Q: What does HSE06 give for the (010) surface of Sr3Cd2P4 (space group C2/m) (8.6 Å film)?
A: The electron affinity is 2.6 eV.

Task: estimate the WC result for trigonal WH (space group P-3m1, No. 164).
Answer: density of states within about 0.4 eV of the Fermi level 0.372 states/eV per atom